Calculated properties

LuGe2NbO8 [I-4]
functional: HSE06
calculated band gap Eg: 4.50 eV

Cu5ZnSe [P4/mmm]
functional: r2SCAN
electron-phonon resistivity at 300 K: 13.3 micro-ohm cm

KLiHgS2 [I-4m2]
functional: PBEsol
orientationally averaged effective hole mass (harmonic average): 0.384 m_0
arithmetic mean of the Voigt and Reuss shear moduli: 10.61 GPa
polycrystalline Young's modulus (Hill): 28.24 GPa
elastic constant C11: 66.21 GPa
elastic constant C12: 9.78 GPa

Ca4PBiBrCl [P2/m]
functional: PBEsol
remark: doubtful
mean clamped-ion dielectric constant: 7.029
direction-averaged n(0): 2.651

LiYPtSn [F-43m]
functional: PBEsol
lowest optical-branch frequency at the BZ center (negative for an imaginary mode): 119.6 1/cm
mean clamped-ion dielectric constant: 19.13
direction-averaged n(0): 4.373
signed birefringence (nε − nω): 0.000

In2Ga5P3As4 [R3m], on the lattice of In2Al5P3As4
functional: HSE06
calculated lowest direct bandgap: 0.990 eV

ZrSe [P4/nmm]
functional: optB88-vdW
N(E) within ~0.4 eV of EF: 0.614 states/eV per atom

VIrCo [P63/mmc], +0.75% biaxial strain in the (0001) plane
functional: PBEsol
N(E) within ~0.2 eV of EF: 0.707 states/eV per atom
E_strain: 2.826 meV per atom
average in-plane stress (σxx + σyy)/2 (tensile > 0): 4.886 GPa